Simulation summary

crystal; symmetry; theory; result
TiPd4Cu3; Im-3m, cubic; DFT-r2SCAN; cell volume per atom 13.7 Å3/atom
La2NiO5; P21/m, monoclinic; r2SCAN+U; calculated minimum direct energy gap 0.35 eV
Fe4Co3Ni; P2/m, monoclinic; DFT-r2SCAN; B0 196 GPa
ScGaSb2; Pmn21, orthorhombic; r2SCAN+rVV10; calculated band gap Eg 0.00 eV
Ni2Hf3Si2O4; I4/mmm; DFT-r2SCAN; E_form -2.17 eV atom⁻¹
RbFeO2; R-3c; r2SCAN+U; E_form -1.77 eV atom⁻¹
MgSn2As2; I41/amd, tetragonal; r2SCAN+rVV10; first-step O2 uptake by mass 2.3 %
RbTlI2Br2; Ama2, orthorhombic; derived from DFT (r2SCAN); r²SCAN bandgap before the G₀W₀ correction 2.34 eV
Cr2MnGe; I4/mmm, tetragonal; DFT-r2SCAN; "largest local moment 3.35 μ_B; spontaneous magnetization 0.58 T; magnitude of the spin polarization at the Fermi level 23 %"
Au2O3Se3S; P1, triclinic; r2SCAN+rVV10; E_form -0.57 eV atom⁻¹
Cu2HgRuSe4; P21/m, monoclinic; r2SCAN+rVV10; "crystallographic density Dx 7.76 g/cm³; formation energy with respect to competing phases 135 meV per atom; E_coh 3.50 eV atom⁻¹; D(EF) 0.35 per eV per atom"
Cs3SbTe4; I-43m; r2SCAN+rVV10; net magnetization 0.00 Bohr magnetons per atom